bare cubic TaN(100), distorted, reaction MoO2Cl* → MoO2* + Cl* (further dissociation; following MoO2Cl2 → MoO2Cl* + Cl*; the grafted Mo is bonded to one N and one Ta of the surface), 1.54 nm² cell by RPBE//r2SCAN+rVV10 (remark: not checked against measurements; its electronic state is in doubt; other bonds change too; the ideal slab's distortion is peculiar to this cell; the starting surface has a lower form) → ΔrE -0.79 eV
the reaction HfNF2* → HfNF* + F* on Hf/N-terminated HfN(100) by r2SCAN+rVV10//rev-vdW-DF2 (remark: this method puts whole depositions too far uphill) → energy of reaction with all species adsorbed separately 0.27 eV
slab of Ge(111) whose top-layer atoms are each capped with one H, etch step (*Ge)GeH(OH)2 → *GeH + Ge(OH)2(g) (Ge(OH)2 leaving), 1.25 nm² cell by rev-vdW-DF2//r2SCAN+rVV10 (remark: r2SCAN+rVV10 missed its lab check on desorption) → reaction energy for infinitely separated products 0.66 eV, desorption energy of the gas-phase product 0.24 eV
CH₃C(CH)O* dissociation to CH₃CCH* + O* on the CoSi₂(110) surface exposing both Co and Si by r2SCAN+rVV10//rev-vdW-DF2 (remark: not checked against measurements) → energy of reaction with all species adsorbed separately -1.17 eV
Cl-Si(100) surface (2×1, 1 Cl on each dimer atom), etch step (*Si)2(*SiCl)SiCl + FNO(g) → (*Si)(*SiCl)SiClF + *Si(NO) (FNO breaking the Si-Si back bond), 1.18 nm² cell by RPBE//r2SCAN+rVV10 (remark: not checked against measurements; other bonds change too) → ΔE (separated reactants → product) -3.95 eV
fluorinated alpha-Al₂O₃(0001), 15.3 F/nm², ligand transfer F* + SnCl4 → Cl* + SnFCl3, which hands Cl to a top Al atom (originally bonded to 3 O and 3 F), 1.37 nm² cell by HSE06-D3(BJ)//r2SCAN+rVV10 (remark: not checked against measurements; a surface atom is also pulled from its site; the product has a lower form) → overall reaction energy, separated reactants to separated products 3.13 eV, product desorption energy 1.03 eV
Si₀.₅Ge₀.₅(100)-2×1 with one F saturating the dangling bond of each dimer atom, etch step (*Ge)(*Si)(*SiF)GeF + H(g) → (*Si)(*SiF)GeHF + *Ge• (H• breaking the Ge-Ge back bond), at a site with one Ge that starts bonded to F at 1.75, Si at 2.40, Si at 2.47 and Ge at 2.43 Å, whose 2.43 Å bond breaks, 1.22 nm² cell by HSE06-D3(BJ)//r2SCAN+rVV10 with a ωB97M-V cluster correction (remark: not checked against measurements; one random arrangement of the alloy) → ΔE (separated reactants → product) -1.09 eV
dissociation of adsorbed Al(acac)(CH₃)₂ into adsorbed Al(acac)(CH₃) and CH₃ on Ru(10-11), acac: acetylacetonate by rev-vdW-DF2 (remark: this method puts whole depositions too far uphill) → energy of reaction with all species adsorbed separately -0.61 eV
Si₃H₈* ⟶ SiH₃SiH₂* + SiH₃* on Ni/Si-terminated NiSi(111) with an iPr-amd areal density of 1.3 per nm², 1.54 nm² cell, iPr-amd: N,N'-diisopropylacetamidinate by RPBE//rev-vdW-DF2 (remark: not checked against measurements; an adsorbed state may be short-lived; only a state on top of the layer, and a chemisorbed one may have been missed; it may split as it lands) → energy of reaction with all species adsorbed separately -0.45 eV
elementary step RuF₅* + AlCl₂* → RuF₄* + AlCl₂F* on Al/Ru-terminated RuAl(110) by optB88-vdW//rev-vdW-DF2 (remark: this method puts whole depositions too far uphill) → energy of reaction with all species adsorbed separately -1.74 eV
hydrogenated amorphous silicon carbon nitride (SiCN:H) with 21 at.% H (model composition Si₄₆N₃₂C₂₆H₂₈), reaction Si-H + H2 → Si-H + H2 of one molecule with one Si-H bond, at one 1.49 Å bond picked for a low transition state, with the attacked Si bonded to 1 H, 1 N and 2 C, and the leaving H to 1 Si by r2SCAN+rVV10 (remark: this method missed its lab check on reaction energies; the glass is a bond-switching model; this glass's gap and easiest reactions may be those of defects; an exchange, so it measures only a rearrangement of the glass) → reaction energy ΔE (from the isolated molecule and bare glass, byproduct released as gas, negative if favorable) 0.00 eV
CH₃C(CH₂)CH₃* → CH₃C(CH₂)CH₂* + H* on the Al-terminated Ni₂Al₃(10-11) surface by rev-vdW-DF2 (remark: not checked against measurements) → energy of reaction with all species adsorbed separately -0.11 eV
SiH₂I₂(ad) → SiH₂I(ad) + I(ad) on Co/Si-terminated CoSi(100) precovered with 20.5 × 10¹⁴ Co atoms/cm², 1.17 nm² cell by rev-vdW-DF2 (remark: not checked against measurements; an adsorbed state may be short-lived; it may split as it lands) → energy of reaction with all species adsorbed separately -2.57 eV
RhCl(PF₃)(a) → RhCl(a) + PF₃(a) on the rhodium (100) surface by r2SCAN+rVV10//rev-vdW-DF2 (remark: this method puts whole depositions too far uphill) → energy of reaction with all species adsorbed separately -0.10 eV
amorphous Nb2O5, reaction Nb-O + HF → Nb-F + H-O of one molecule with one Nb-O bond, at one 1.88 Å bond picked for a low product, with the attacked Nb bonded to 5 O, and the leaving O to 2 Nb at an angle of 99° to the bond by rev-vdW-DF2 on r2SCAN+rVV10 geometries (remark: the same calculation in r2SCAN+rVV10 missed its lab check on reaction energies; a learned potential made the glass; other bonds change too; the search is unsure in glasses with a metal; the molecule splits at another bond first; the attacked bond doesn't fully break) → energy change on reaction, starting from the free gas and the gas-free glass (negative when favoured) -1.37 eV
AlH₃Cl* dissociating to AlH₂Cl* + H* on Al/Cu-terminated η2-CuAl(001) (b < c < a) by RPBE//rev-vdW-DF2 (remark: this method puts whole depositions too far uphill) → energy of reaction with all species adsorbed separately 0.22 eV
the reaction CH3CH2OH* → CH3CHOH* + H* on Ir(111) precovered with 1.9 (MeCp) per nm², 1.61 nm² cell by optB88-vdW//rev-vdW-DF2 (remark: not checked against measurements) → energy of reaction with all species adsorbed separately -0.13 eV
SiCl₄* → SiCl₃* + Cl* on Si-terminated IrSi(011) (b < a < c) with 10.2 P nm⁻² preadsorbed, 1.57 nm² cell by RPBE//rev-vdW-DF2 (remark: not checked against measurements; the surface itself rearranges; the layer rearranges into a higher form than its reference, and a lower one may exist; an adsorbed state may be short-lived) → energy of reaction with all species adsorbed separately 0.62 eV
the reaction SiBrCl* → SiBr* + Cl* on Si-terminated Mo5Si3(110) by r2SCAN+rVV10//rev-vdW-DF2 (remark: not checked against measurements) → energy of reaction with all species adsorbed separately -0.38 eV
the reaction SiH4* → SiH3* + H* on Si-terminated NiSi2(111) precovered with 7.8 Cl per nm², 1.15 nm² cell by RPBE//rev-vdW-DF2 (remark: not checked against measurements; the surface itself rearranges; the layer rearranges into a higher form than its reference, and a lower one may exist) → energy of reaction with all species adsorbed separately 1.97 eV
bare anatase TiO2(001), etch step *TiBr3 + HBr(g) → *TiBr3-Br + H (on 1 O), where Br is shared with Ti (HBr splitting its H-Br bond; once the site has reacted with 3 HBr), 1.28 nm² cell by HSE06-D3(BJ)//r2SCAN+rVV10 (remark: not checked against measurements; other bonds change too; the product isn't quite the equation's; the surface is metastable, as it has a lower form) → ΔE_rxn (separated reactants → product) -1.03 eV
unpassivated 4H-SiC(11-20), etch step ClF3(g) → ClF (near the surface, with no covalent bond to it) + 2 F (each on 1 Si) (ClF3 breaking its Cl-F bond), 1.07 nm² cell by HSE06-D3(BJ)//r2SCAN+rVV10 (remark: not checked against measurements; its electronic state is in doubt) → ΔE_rxn (separated reactants → product) -7.45 eV
reaction NiCp(NO)* + O* → Ni(NO)* + cyclo[CH(O)CHCHCHCH]* on Ni(111) by rev-vdW-DF2 (remark: this method puts whole depositions too far uphill; a ligand is bound by another atom than usual) → energy of reaction with all species adsorbed separately 0.96 eV
GeSe glass, reaction Ge-Ge + H2 → Ge-H + H-Ge of one molecule with one Ge-Ge bond, mean over 3 typical bonds by rev-vdW-DF2 on r2SCAN+rVV10 geometries (remark: the same calculation in r2SCAN+rVV10 missed its lab check on reaction energies; a learned potential made the glass; many such bonds gave no path; at some sites it includes a lasting rearrangement of the glass) → energy change on reaction, starting from the free gas and the gas-free glass (negative when favoured) 0.65 eV
CH₂OH* dissociation to HCHO* + H* on the Ti₅Si₃(0001) surface exposing both Si and Ti by r2SCAN+rVV10//rev-vdW-DF2 (remark: not checked against measurements; run without spin, with rev-vdW-DF2's change with spin added; the program warned about an electronic state) → energy of reaction with all species adsorbed separately -1.92 eV
otherwise uncovered (110) surface of InAs, reaction CH3* + H* → CH4(g) (recombinative desorption) at two bonded surface atoms (In-CH3 and As-H), 1.57 nm² cell by RPBE//r2SCAN+rVV10 (remark: not checked against measurements) → energy of reaction to the separated products -0.88 eV, energy of reaction to the adsorbed products (desorption not included) -0.75 eV, desorption energy of the gaseous product -0.13 eV
the reaction C2H2* → CHC* + H* on Si/Ti-terminated C54-TiSi2(131) (axes a < b < c) by r2SCAN+rVV10//rev-vdW-DF2 (remark: not checked against measurements) → energy of reaction with all species adsorbed separately 0.66 eV
reaction MoP* → Mo* + P* on Mo/N-terminated β-Mo2N(001) by optB88-vdW//rev-vdW-DF2 (remark: this method puts whole depositions too far uphill) → energy of reaction with all species adsorbed separately 0.04 eV
Al(N(CH₃)₂)3F* ⟶ Al(N(CH₃)₂)2F* + N(CH₃)₂* over Al-terminated D023-ZrAl₃(110) by optB88-vdW//rev-vdW-DF2 (remark: this method puts whole depositions too far uphill) → energy of reaction with all species adsorbed separately -1.15 eV
splitting of surface-bound HF into adsorbed fluorine and hydrogen atoms on Pt(111) by r2SCAN+rVV10//rev-vdW-DF2 (remark: not checked against measurements) → energy of reaction with all species adsorbed separately 0.30 eV
Zr₂Al₂O₇ glass, reaction Zr-O + HCl → Zr-Cl + H-O of one molecule with one Zr-O bond, at one 2.32 Å bond picked as typical, with the attacked Zr bonded to 8 O, and the leaving O to 2 Al and 2 Zr at angles of 95°, 97° and 107° to the bond by rev-vdW-DF2 on r2SCAN+rVV10 geometries (remark: the same calculation in r2SCAN+rVV10 missed its lab check on reaction energies; a learned potential made the glass; other bonds change too; the search is unsure in glasses with a metal; the molecule falls apart with no barrier; the attacked bond doesn't fully break) → energy change on reaction, starting from the free gas and the gas-free glass (negative when favoured) 2.08 eV
a-SiO₂ slab with a trimethylsilyloxy surface density of 2.1/nm² and a surface OH density of 2.1/nm², etch step (*O)3Si(OH) + HF(g) + NH3(g) → (*O)2SiF(OH) + *OH + NH3(g) (HF breaking the Si-O back bond, with NH3 as the proton's relay), at the Si that starts bonded to O at 1.60, O at 1.61, O at 1.62 and O at 1.65 Å, whose 1.61 Å bond breaks, 1.45 nm² cell by HSE06-D3(BJ)//r2SCAN+rVV10 with a CCSD(T) cluster correction (remark: not checked against measurements; one patch of a glass that a learned potential made; one site of one small amorphous model) → overall reaction energy (isolated reactants to isolated products) 0.86 eV, reaction energy before product desorption (relative to isolated reactants) 0.34 eV